Computed values

NiSi2 (Fm-3m, no. 225) (ε_biax = +1.2% in the (111) plane) was studied in r2SCAN, where its ρ0λ within the basal plane equals 13.34 10⁻¹⁶ Ω m², its product of resistivity and electron mean free path along the c direction equals 14.39 10⁻¹⁶ Ω m², its elastic strain energy equals 3.841 meV/atom and its average in-plane normal stress (+ tensile, − compressive) equals 3.719 GPa.

Ca4Nb2S9 (P63/m, no. 176) was studied in r2SCAN, where its volume per atom equals 24.6 A^3/atom.

TiMo3 (Cmcm, no. 63) was studied in r2SCAN, where its total EPC strength λ equals 0.351 and its electronic mean free path at T = 300 K equals 9.555 nm.

Within OFR2, La3CoSn (Pm-3m, no. 221) (ε_biax = +0.8% in the (111) plane) is found to have an electronic density of states near the Fermi level (within about 0.2 eV) of 0.721 states/eV per atom, an elastic strain energy of 1.080 meV/atom and an average in-plane normal stress (+ tensile, − compressive) of 0.878 GPa.

Sr4Ti3O10 (I4/mmm, no. 139) (ε_biax = +1% in the (001) plane) was studied in r2SCAN, where its theoretical direct band gap equals 2.565 eV.

Within Stillinger-Weber (force field), Hg3STe2 (P63mc, no. 186) is found to have a softest optical mode frequency at q = 0 (negative if unstable) of 19.36 cm⁻¹.

Ba2InBiO6 (R-3) was studied in r2SCAN (remark: doubtful), where its orientationally averaged electronic relative permittivity εr,∞ equals 5.532 and its n_avg (long-wavelength limit, mean over directions) equals 2.352.

HgS (C2, no. 5) was studied in r2SCAN+D3(BJ), where its highest Γ-point phonon frequency of the simulation cell equals 355.1 cm⁻¹.

Within MN12-SX, CdPbF6 (R-3, no. 148) is found to have a theoretical direct band gap of 4.243 eV.

Within PBEsol, SrCaAg2Au2Si4 (C222, no. 21) is found to have an electronic density of states near the Fermi level (within about 0.2 eV) of 0.280 states/eV per atom, a VRH shear modulus G of 45.45 GPa, a modulus of elasticity (Hill average) of 117.7 GPa, a VRH Poisson's ratio of 0.295, a polycrystalline longitudinal sound velocity of 4.582 km s⁻¹ and a polycrystalline transverse sound velocity of 2.470 km s⁻¹.

SnZnSe2 (Cm) was studied in WC, where its volume per atom equals 27.2 A^3/atom.

BaRaCaWO6 (F-43m, no. 216) was studied in vdW-DF2, where its softest optical mode frequency at q = 0 (negative if unstable) equals -47.36 cm⁻¹.

Within PBEsol, Rh2SbAsSe2 (P21, no. 4) is found to have a polycrystalline longitudinal sound velocity of 5.411 km s⁻¹, a polycrystalline transverse sound velocity of 3.070 km s⁻¹ and a Debye temperature from elastic constants of 384.5 K.

CsClF6 (R-3, no. 148) (+1.6% (0001) biaxial strain, out-of-plane dimension fixed) was studied in HSE06, where its theoretical energy band gap equals 4.60 eV.

Within LDA, TlCdFCl2 (P21/m, no. 11) (remark: doubtful) is found to have a directionally averaged hole effective mass (harmonic mean) of 2.487 mₑ.

KYS2 (R-3m, no. 166) (ε_biax = -1% in the (11-20) plane) was studied in r2SCAN+D3(BJ)-ATM, where its ε(0) equals 10.5.

ScGeSbSe4 (R3m, no. 160) was studied in r2SCAN+rVV10, where its calculated density equals 5.262 g/cm^3, its mean nearest-neighbour (NN) spacing equals 2.684 angstrom, its unit-cell edge length a equals 3.896 angstrom, its c-axis length equals 39.99 angstrom and its mean radius of the first coordination shell around the selenium site equals 2.771 angstrom.

TaTe4 (P4/mcc, no. 124) (+2.25% [110]/[001] shear strain) was studied in PBEsol (remark: without LO-TO splitting), where its highest phonon wavenumber at q = 0 (without LO–TO splitting) equals 182 cm⁻¹.

Y3Co2Pd (P4/mmm, no. 123) was studied in r2SCAN, where its magnetic moment equals 0.20 μ_B/atom.

Within PET-MAD-S 1.6 (machine-learned potential), Ca3ZnAg2 (P4/mmm, no. 123) (remark: without LO-TO splitting) is found to have a highest phonon wavenumber at q = 0 (without LO–TO splitting) of 180 cm⁻¹.

ZrTiNi2Ge4 (P4mm, no. 99) was studied in LDA (VWN), where its electronic density of states near the Fermi level (within about 0.2 eV) equals 0.704 states/eV per atom.

Within mTASK, O (P42/mnm, no. 136) is found to have a largest atomic spin magnetic moment of 0.849 μ_B.

TaPt5 (C2/m, no. 12) (ε_biax = -3% in the (001) plane) was studied in MACE-MPA-0 (machine-learned potential), where its volume per atom equals 15.5 A^3/atom.

Within PET-OMat-S (machine-learned potential), Ag4CuNCl2 (Immm, no. 71) is found to have a volume per atom of 20.4 A^3/atom.